First-principles data

Q: What does DFT (LDA) give for TaV3Rh4 (I4/mmm) (remark: doubtful: it includes the strain energy of another functional's geometry)?
A: The E_mix (ref. VRh and TaRh, both P4/mmm) is 14.87 meV per atom.